Simulation summary

Within r2SCAN+rVV10, cation-anion co-doped m-Hf<sub>0.5</sub>Zr<sub>0.5</sub>O<sub>2</sub> (P21/c), Gd on 12.5% of cation sites, F on 6.25% of anion sites (0 GPa, Hf<sub>14</sub>Zr<sub>14</sub>Gd<sub>4</sub>O<sub>60</sub>F<sub>4</sub> quasirandom supercell, single configuration) is found to have a Z*(Gd), mean of 3.97 e, a Z*(Hf), mean of 5.13 e, a Z*(Zr), mean of 5.18 e, a Z*(O), mean of -2.57 e and a Z*(F), mean of -1.53 e.
Within r2SCAN+rVV10, t-Hf<sub>0.25</sub>Zr<sub>0.75</sub>O<sub>2</sub>:Gd (P42/nmc) with 6.25% Gd on the cation sublattice and 1.56% charge-compensating V_O on the O sublattice (0 GPa, Zr<sub>23</sub>Hf<sub>7</sub>Gd<sub>2</sub>O<sub>63</sub> quasirandom supercell, single configuration) is found to have a Z*(Gd), mean of 4.05 e, a Z*(Zr), mean of 5.40 e, a Z*(Hf), mean of 5.27 e and a Z*(O), mean of -2.69 e.